{"compound": "K4CuCl5", "space_group": "R3m", "method": "DFT-r2SCAN", "formation enthalpy [eV atom⁻¹]": -1.7}
{"compound": "CoAg2Cu3Sn6", "space_group": "P3m1", "method": "MACE-MPA-0 (machine-learned potential)", "formation enthalpy [eV atom⁻¹]": 0.0}
{"compound": "MgZn4O5", "space_group": "Immm", "method": "DFT-r2SCAN", "formation enthalpy [eV atom⁻¹]": -1.9}
{"compound": "Ag6SbPS6", "space_group": "R3", "method": "MS2", "remark": "doubtful: it includes the strain energy of another functional's geometry", "formation enthalpy [eV atom⁻¹]": -0.1}
{"compound": "CaAgBi", "space_group": "P63mc", "method": "r²SCAN+SOC", "formation enthalpy [eV atom⁻¹]": -0.6}
{"compound": "Sr4Ca2SnGeS8", "space_group": "C2/m", "method": "DFT-r2SCAN", "formation enthalpy [eV atom⁻¹]": -1.9}
{"compound": "RaIrPtO6", "space_group": "P-31m", "method": "GAM", "formation enthalpy [eV atom⁻¹]": -0.9}
{"compound": "Al2AsBi", "space_group": "I-42d", "method": "BEEF-vdW", "remark": "doubtful: it includes the strain energy of another functional's geometry", "formation enthalpy [eV atom⁻¹]": -0.2}
{"compound": "Sn6H16O4P2", "space_group": "P-1", "method": "rVV10", "formation enthalpy [eV atom⁻¹]": -0.2}
{"compound": "C6H8N2", "space_group": "P21/c", "method": "rVV10", "formation enthalpy [eV atom⁻¹]": -0.1}
{"compound": "FeNi7B4", "space_group": "Cmm2", "method": "OFR2", "remark": "doubtful: it includes the strain energy of another functional's geometry", "formation enthalpy [eV atom⁻¹]": -0.3}
{"compound": "Hg2Pt2Ga", "space_group": "Immm", "method": "mBEEF", "remark": "doubtful: it includes the strain energy of another functional's geometry", "formation enthalpy [eV atom⁻¹]": -0.2}
{"compound": "Li5NBr2", "space_group": "Immm", "method": "DFT-r2SCAN", "formation enthalpy [eV atom⁻¹]": -1.2}
{"compound": "NbAu2Zn", "space_group": "Fm-3m", "method": "vdW-DF2", "formation enthalpy [eV atom⁻¹]": 0.0}
{"compound": "Cd3HgS2Te2", "space_group": "Pmm2", "method": "DFT-r2SCAN", "formation enthalpy [eV atom⁻¹]": -0.5}
{"compound": "MnFeSi2", "space_group": "P21", "method": "DFT-PBEsol", "formation enthalpy [eV atom⁻¹]": -0.6}
{"compound": "Ag2CuSnSe4", "space_group": "I-4", "method": "optB88-vdW", "remark": "doubtful: it includes the strain energy of another functional's geometry", "formation enthalpy [eV atom⁻¹]": -0.1}
{"compound": "HfZr2Pt4Bi4", "space_group": "I-42m", "method": "DFT-r2SCAN", "formation enthalpy [eV atom⁻¹]": -0.8}
{"compound": "La4Y2Ge3Se3", "space_group": "C2/m", "method": "r²SCAN+D3(BJ)+SOC", "remark": "doubtful: it includes the strain energy of another functional's geometry", "formation enthalpy [eV atom⁻¹]": -1.7}
{"compound": "Ca3Cd2Ge4", "space_group": "C2/m", "method": "DFT-HSE06", "remark": "doubtful: it includes the strain energy of another functional's geometry", "formation enthalpy [eV atom⁻¹]": -0.4}
{"compound": "HfMnGaC", "space_group": "P-6m2", "system": "spins ferromagnetic", "method": "DFT (LDA)", "remark": "doubtful", "formation enthalpy [eV atom⁻¹]": -0.4}
{"compound": "Ag2BiAsSe4", "space_group": "Imma", "method": "N12", "formation enthalpy [eV atom⁻¹]": -0.1}
{"compound": "AgPbOBr", "space_group": "P4/nmm", "method": "mBEEF", "remark": "doubtful: it includes the strain energy of another functional's geometry", "formation enthalpy [eV atom⁻¹]": -0.8}
{"compound": "C6Cl8O4", "space_group": "P-1", "method": "r²SCAN+rVV10", "formation enthalpy [eV atom⁻¹]": -0.5}
{"compound": "La2Ir3CuZn4", "space_group": "P-4m2", "method": "PET-OMat-S (machine-learned potential)", "formation enthalpy [eV atom⁻¹]": -0.4}
{"compound": "Pt2GeSi2", "space_group": "P63/mmc", "method": "DFT-HSE06", "formation enthalpy [eV atom⁻¹]": -0.6}
{"compound": "K2CuAuI6", "space_group": "I4/mmm", "method": "PET-OMAD-S (machine-learned potential)", "formation enthalpy [eV atom⁻¹]": -0.7}
{"compound": "MgCdHg4P4", "space_group": "C2/m", "method": "DFT-HSE06", "remark": "doubtful: it includes the strain energy of another functional's geometry", "formation enthalpy [eV atom⁻¹]": 0.1}
{"compound": "CoRuNi4Zn2C2", "space_group": "I4/mmm", "method": "DFT-HSE06", "formation enthalpy [eV atom⁻¹]": 0.0}
{"compound": "ZrSn3S7Se", "space_group": "R3m", "method": "DFT-PBEsol", "formation enthalpy [eV atom⁻¹]": -0.6}
{"compound": "W2MoSi2", "space_group": "P4/mbm", "method": "DFT-HSE06", "formation enthalpy [eV atom⁻¹]": 0.0}
{"compound": "Zr5Ta", "space_group": "P-62m", "method": "DFT-PBEsol", "formation enthalpy [eV atom⁻¹]": 0.1}